First-principles data

the reaction HCOOH* → COOH* + H* on Mo(110) precovered with 5.3 Cl per nm², 1.12 nm² cell / r²SCAN+rVV10//rev-vdW-DF2 (remark: the same calculation in rev-vdW-DF2 missed its lab check on clean surfaces' barriers; the layer rearranges into a higher form than its reference, and a lower one may exist; the barrier may be too high, as the path starts above the reactants' lowest state) / transition-state energy relative to the adsorbed reactant 0.29 eV
Σ3 [1-10] (331)/(5 5 11) asymmetrical tilt grain boundary in diamond-structure silicon / r2SCAN (remark: not checked against measurements) / EGB 0.416 J/m2 / volume expansion per unit grain boundary area 0.04 angstrom
the gas-phase reaction Ti(NHMe)(OMe)3 → TiH(OMe)3 + HN=CH2 / CCSD(T)//PBE0-D3(BJ) (remark: not checked against measurements) / heat of reaction at 298 K (ΔH, negative if exothermic) 190.6 kJ/mol
CH3CH(CH3)NCCH2* dissociation to CH3C(CH3)NCCH2* + H* on the NiSi(111) surface exposing both Ni and Si / harmonic transition-state theory on rev-vdW-DF2 (remark: this method missed its lab check on barriers) / log10(k1/s⁻¹), forward step, T = 200 °C 3.6 / log10(k1/s⁻¹), forward step, T = 300 °C 5.4 / log10(k1/s⁻¹), forward step, T = 400 °C 6.6 / log10 of the reverse rate constant in s⁻¹ at 300 °C, per site at unit coverages 5.4 / log10 of the fraction of gas-phase collisions with the surface that lead to reaction at 300 °C 0.0
hydroxylated monoclinic ZrO2(-111), with 4.5 bridging OH per nm², reaction O-H* + Ru(EtCp)2 → O-Ru(EtCp)* + EtCpH (Ru(EtCp)2 = bis(ethylcyclopentadienyl)ruthenium) at a full inhibitor layer of 3-hexyne (bound by hexyne + H* → C6H11*; 3.0 per nm²), less one molecule per cell,, 1.33 nm² cell / r²SCAN+rVV10 (remark: the reference layer relaxed to a lower form) / Bader charge on the reacting O atom in the transition state -1.25 e / Bader charge on the reacting H atom in the transition state 0.11 e / Bader charge on the reacting Ru atom in the transition state 0.78 e / Bader charge on the reacting C atom in the transition state -0.04 e
a-InGaZnO4 cooled at a rate of 3 × 10¹² K/s, O atom (bonded to 2 In, 1 Ga and 1 Zn; to 1 In, 1 Ga and 1 Zn without the defect; 2.89 Å from the defect) at an O vacancy holding two H (charge 0; as two H on metals; the missing O was bonded to 1 In, 1 Ga and 1 Zn; nearest metals Zn at 2.1 Å, In at 2.1 Å, Zn at 2.7 Å, Ga at 3.0 Å and Ga at 3.1 Å) / HSE06 on r²SCAN geometries (remark: such values missed their lab check; a learned potential made the glass) / NQCC C_Q for ¹⁷O -2.40 MHz
a 6-atom Cu cluster on Al(111), lowest form found, unreacted with the surface / PBEsol (remark: the same calculation in r2SCAN+rVV10 missed its lab check) / island binding energy per atom with respect to well-separated adatoms (> 0 if bound) 0.53 eV / dissociation energy for loss of one atom as an isolated adatom 0.70 eV / E_f/atom, referenced to the bulk metal 0.39 eV / Eb = (E_slab + n E_atom − E_cluster/slab)/n 3.69 eV / splitting energy into 4-atom + 2-atom adsorbed clusters 0.93 eV / splitting energy into 3-atom + 3-atom adsorbed clusters 0.83 eV
fluorite CoSi2(110) under a thin melt-quenched Al2O3 layer, layer of 50 atoms per nm², mean of 2 samples, 120 Å² surface cell / r2SCAN (remark: a learned potential made the layer; the bare face reconstructs in this cell) / mean Co-Al bond length at the interface with the substrate, added-atom bonds only 2.66 angstrom / mean Co-O bond length at the interface with the substrate, added-atom bonds only 2.14 angstrom / mean Si-Al bond length at the interface with the substrate, added-atom bonds only 2.64 angstrom / mean Si-O bond length at the interface with the substrate, added-atom bonds only 1.73 angstrom
HCOOH/r-SnO2(110) (clean), coverage 0.78 per nm², reacted: split into CHO2 (on Sn) and H (on O), 1 O-H bond opened / ωB97M-V//r²SCAN+rVV10 (remark: depends on the slab's thickness; other products may be lower) / reactive adsorption energy relative to the gas-phase molecule (negative = exothermic) -3.19 eV
monoclinic HfO2 (P21/c), N on O's site next to a vacancy of O, charge +1, on the O site with 3 Hf at 2.04 to 2.14 Å and the O site with 4 Hf at 2.14 to 2.25 Å, atom: N with 4 Hf at 2.07 to 2.29 Å and 1 O at 2.64 Å, part of the defect / r²SCAN ΔSCF (remark: such values missed their lab check) / N 1s BE shift referenced to the nitrogen-on-oxygen defect with charge -1 0.95 eV / initial-state term of ΔEB(N 1s) (reference: N on the O site, defect charge -1) 1.01 eV / final-state relaxation contribution to the N 1s BE shift (reference: N on the O sublattice at charge -1) -0.06 eV
H/O/TiN(111) with a full O layer on the next-layer N sites and an H:O ratio of 1:3, H sitting on O, tetrakis(dimethylamido)molybdenum adsorbed, 0.93 nm² cell / optB88-vdW//r²SCAN+rVV10 (remark: not checked against measurements; a lower, reacted state exists) / non-dissociative adsorption energy (negative if bound) -1.32 eV
acetone adsorbed on Co(0001), with a full layer of H in fcc hollows, coverage 1.19 per nm², intact / vdW-DF2 (remark: not checked against measurements; at best metastable, as a reacted form is lower in r2SCAN+rVV10) / adsorbate binding energy Eb (more negative = stronger binding) -0.34 eV
the fcc Cu(111) / 45.2 O atoms per nm² / fcc Cu(111) junction, listed from the bottom up, close-packed rows parallel, the two leads aligned / RPBE (remark: the same calculation in r2SCAN missed its lab check; an idealized interface; the parted faces rebuild; a lower structure may exist) / work of separation W_sep at the weakest plane 0.34 J/m2
perovskite SrTiO3 with 1 La for Sr and 1 Al for Ti in 4 formula units, lowest arrangement found, (001) film clamped to the lattice of SrRuO3, space group P1, pseudocubic axes a ≤ b, single domain at 0 K and fixed strain / r²SCAN+rVV10 with PBEsol's Born charges and ε∞ (remark: this method missed its lab check; for one orientation of the dopants; the cell is polar, so this may be a frozen ferroelectric's response; omits the quantum motion that keeps real SrTiO3 non-polar) / static relative permittivity εr (lowest principal value) 55.9 / intermediate principal static dielectric constant 167 / static relative permittivity εr (maximum principal value) 333
gaseous WF3(OH), name: trifluoro(hydroxo)tungsten / ωB97M-V//ωB97X-D3(BJ) (remark: not checked against measurements) / ionization energy without geometry relaxation 9.25 eV / adiabatic ionisation energy 8.36 eV / vertical EA 0.81 eV / adiabatic electron affinity (AEA) 1.55 eV
RhCl(CO)2* + O* -> RhCl(CO)* + CO2* on Rh (211) / harmonic transition-state theory on optB88-vdW//rev-vdW-DF2 (remark: the same calculation in rev-vdW-DF2 missed its lab check on barriers; the saddle is only one stage's, and another may be higher; DFT didn't follow the whole path) / log10 of the forward rate constant in s⁻¹ at 200 °C, per site at unit coverages 0.5 / log10 of the forward rate constant in s⁻¹ at 300 °C, per site at unit coverages 2.7 / log10 of the forward rate constant in s⁻¹ at 400 °C, per site at unit coverages 4.2 / log10 of the reverse rate constant in s⁻¹ at 300 °C, per site at unit coverages 6.3
amorphous In-Ga-Zn oxide (In:Ga:Zn = 5:1:6), In atom (bonded to 5 O; 3.82 Å from the defect) at an O vacancy holding one H (charge -1; as H on metal; the missing O was bonded to 2 In and 2 Zn; nearest metals In at 1.6 Å, In at 1.9 Å, In at 2.5 Å, Zn at 2.5 Å and Zn at 2.8 Å) / LAK on r²SCAN geometries (remark: such values missed their lab check, which had only other elements; a learned potential made the glass; it may ionize in a larger cell; metals trap two of the electrons, and in HSE06 such forms are almost never as stable as charge +1; includes a lasting rearrangement of the glass) / ¹¹⁵In C_Q 230 MHz
wurtzite Al0.67Sc0.33N with Hf on 6.25% of the cation sites and compensating vacancies on 2.08% of the cation sites, stress-free, one quasi-random Al28Sc16Hf3N48 cell / LDA (remark: the same calculation in r2SCAN+rVV10 missed its lab check) / kt2 (electromechanical coupling) 30.5 %
single gas-phase pair of neutral Kr and In atoms, lowest electronic state found, relative to the separate atoms / scalar-relativistic r²SCAN (remark: not checked against measurements) / interaction energy ΔE_int at 0.3 Å 10506.1 eV / interaction energy ΔE_int at 0.35 Å 7147.2 eV / interaction energy ΔE_int at 0.4 Å 5052.7 eV / interaction energy ΔE_int at 0.45 Å 3558.9 eV / interaction energy ΔE_int at 0.5 Å 2577.1 eV / interaction energy ΔE_int at 0.6 Å 1466.5 eV
anatase-type TiO2–SiO2 superlattice with (001) stacking, 2 and 2 cation planes in turn, stress-free, space group P21/m / r²SCAN+rVV10 (remark: not checked against measurements) / average Si bond length 1.779 angstrom / minimum Si bond distance d_min 1.719 angstrom / effective coordination number of Si 5.9 / greatest distance of any Si atom from its ideal site 0.15 angstrom / average Ti bond length 1.925 angstrom / minimum Ti bond distance d_min 1.881 angstrom
amorphous In-Zn oxide (In:Zn = 1:3), Zn atom (bonded to 3 O; to 4 O without the defect; 1.88 Å from the defect) at an O vacancy (charge 0; the missing O was bonded to 1 In and 3 Zn; nearest metals Zn at 1.7 Å, Zn at 1.9 Å, In at 2.2 Å, Zn at 2.4 Å and Zn at 3.1 Å) / HSE06 on r²SCAN geometries (remark: such values missed their lab check; a learned potential made the glass; it may ionize in a larger cell) / ⁶⁷Zn C_Q 13.1 MHz
anatase (titanium dioxide), defect pair of N on the O site and N on the O site (N_O–N_O), charge +2, atom: Ti with 4 O at 1.87 to 1.91 Å and 2 N at 1.99 to 2.14 Å, 2.0 Å from the defect / PBEsol ΔSCF on r²SCAN geometries (remark: such values missed their lab check, which had only other elements) / ΔEB(Ti 2p) relative to the perfect crystal -0.61 eV
the reaction Ta(CH3)2Cl2* → Ta(CH3)Cl2* + CH3* on Al-terminated Al3Ta(110) / rev-vdW-DF2 (remark: this method puts whole depositions too far uphill) / ΔE_rxn (species adsorbed separately) 0.15 eV
Hacac adsorbed on Al/Rh-terminated RhAl(110), Hacac: acetylacetone (enol) / detailed balance with unit sticking on optB88-vdW//rev-vdW-DF2 (remark: the same calculation in rev-vdW-DF2 missed its lab check on binding energies) / log10 of the thermal desorption rate constant k_des in s⁻¹ at 200 °C 7.3 / log10 of the thermal desorption rate constant k_des in s⁻¹ at 300 °C 9.5 / log10 of the thermal desorption rate constant k_des in s⁻¹ at 400 °C 11.0